Calculated properties

silver hafnium fluoride Ag2HfF8 in P-3m1 | r2SCAN | calculated direct band gap: 0.89 eV
CeAl in Cmcm | r2SCAN | Al–Al nearest-neighbor distance: 2.74 Å | Ce–Al nearest-neighbor distance: 3.17 Å
potassium erbium copper selenide KEr2Cu3Se5 in Cmcm | HSE06 (remark: 4f levels left out) | calculated direct band gap: 2.15 eV
RhTe6Cl3 in R-3c | HSE06 | calculated electronic band gap: 1.7 eV
rubidium potassium uranium bromide RbKUBr6 in P-31c | r2SCAN+U | atomic volume: 43 Å³ per atom
hafnium tin boride Hf2SnB in R-3m | r2SCAN | hafnium 5d density of states at the Fermi energy per eV per hafnium atom: 0.34 | tin 5s density of states at the Fermi energy per eV per tin atom: 0.017 | tin 5p density of states at the Fermi energy per eV per tin atom: 0.17 | boron 2p density of states at the Fermi energy per eV per boron atom: 0.055
K2SnF4 in Fdd2 | r2SCAN | calculated electronic band gap: 3.8 eV
La4SBr5 in C2/m | r2SCAN+rVV10 | imaginary dielectric function ε2 (interband only) at 3 eV: 2.8 | imaginary dielectric function ε2 (interband only) at 5 eV: 1.2
Sr-Ag-Bi compound Sr2AgBi in P4/mmm | r2SCAN+rVV10 | DOS at the Fermi level (SOC included): 0.32 per eV per atom
Ba2InSn6 in P-3m1 | r2SCAN | DOS at the Fermi level: 0.41 per eV per atom
MgFe2SbO6 in P1 | r2SCAN+U | conduction-band effective mass: 9.10 m_e
beta-CaB4O7 | r2SCAN | E(VB) − E(VB−1): 0.00 eV